Computed values

[HSE] LiHg2AlSe4 in I-4: elastic constant C33 = 59.22 GPa, elastic constant C44 = 23.65 GPa, Poisson's ratio (Hill average) = 0.319, longitudinal speed of sound in a polycrystal = 3.379 km/s, transverse speed of sound in a polycrystal = 1.741 km/s, elastic Debye temperature = 196.1 K
[CHGNet 0.3.0 (machine-learned potential)] Sc2MnCuSi4 in Amm2, (001) biaxial strain, ε = -2.4%: volume = 14.3 Å³ per atom
[SevenNet-l3i5 (machine-learned potential)] Co6SiSb in P4/mmm: volume = 11.9 Å³ per atom
[HSE12s] K5CuAs2 in R-3m: calculated smallest direct gap = 1.410 eV
[PET-OMat-S (machine-learned potential)] NaFeF6 in R-3 (remark: without LO-TO splitting): top optical phonon = 613 cm⁻¹
[PET-OMat-S (machine-learned potential)] V3FeAl2C2 in P3m1: volume = 11.7 Å³ per atom
[rev-vdW-DF2] Au4CuBi4 in I-42m: density of states within about 0.2 eV of the Fermi level = 0.481 states/eV per atom
[HSE06+BSE] wolframite InTaO4 in P2/c: binding energy of the lowest direct exciton = 0.539 eV, energy of the lowest bright exciton = 4.981 eV, onset of strong absorption (10 per μm) = 4.880 eV, reflectance at 589 nm = 14.64 %, refractive index at 589 nm = 2.239
[evGW@r2SCAN] Sr3MoO6 in C2/m, P = 20 GPa: onset of strong absorption (10 per μm) = 5.193 eV, reflectance at 589 nm = 12.28 %, refractive index at 589 nm = 2.079, extinction coefficient at 589 nm = 0.000, refractive index at 193 nm = 2.405, extinction coefficient at 193 nm = 1.270
[HSE] HfTi2Ta2N5 in R-3m, on the lattice of HfTi2Mo2N5: calculated band gap = 0.00 eV
[HSE] Sr2Pd3CdBi4 in P-4m2 (remark: doubtful): density of states within about 0.2 eV of the Fermi level = 0.285 states/eV per atom
[SCAN+rVV10] CdTe in I4/mmm: density of states within about 0.2 eV of the Fermi level = 0.270 states/eV per atom, mean Fermi velocity = 4.931 10⁵ m/s
[MACE-MPA-0 (machine-learned potential)] UIrSb in F-43m: shear modulus (Hill average) = 55.14 GPa, Young's modulus (Hill average) = 146.4 GPa, elastic constant C11 = 215.4 GPa, elastic constant C12 = 105.1 GPa, elastic constant C44 = 55.11 GPa, Poisson's ratio (Hill average) = 0.328
[r²SCAN] TaNi6Cd in P4/mmm: density of states within about 0.2 eV of the Fermi level = 0.836 states/eV per atom
[r2SCAN+rVV10] Pb3Cl2Br4 in P-3m1: onset of strong absorption (10 per μm) = 3.977 eV, reflectance at 589 nm = 15.85 %, refractive index at 589 nm = 2.323, extinction coefficient at 589 nm = 0.000, refractive index at 193 nm = 1.458, extinction coefficient at 193 nm = 2.221
[HSE] Pb2Cd2SSe3 in Cm, at 1.5 GPa: longest distance from S to its first shell of neighbours = 2.976 Å, change in volume = -2.290 %
[r²SCAN] LaYAsSb in R3m: bulk modulus = 66 GPa
[rVV10] OsF2I2 in Cmmm: energy of formation = -1.09 eV per atom
[PBEsol+SOC] NpNi2Si2 in I4/mmm, (110) biaxial strain, ε = +2.25%: net moment = 0.00 μB per atom
[r2SCANh] Cd2Mg3Te5 in I-4m2: calculated smallest direct gap = 2.655 eV
[optB86b-vdW] TaNb2MoW12 in Fmmm, at 16 GPa: calculated band gap = 0.00 eV
[r²SCAN] Ru5Rh in C2/m, (001) biaxial strain, ε = +2.4%: density of states within about 0.4 eV of the Fermi level = 0.916 states/eV per atom, mean in-plane stress, positive in tension = 13.04 GPa
[HSE] CdHg4S2Se3 in Imm2: energy of formation = -0.38 eV per atom
[WC] BaVCoP2 in I-4m2: density of states within about 0.2 eV of the Fermi level = 0.902 states/eV per atom, spin polarisation near the Fermi level = 35.67 %, largest spin moment on one atom = 0.501 μB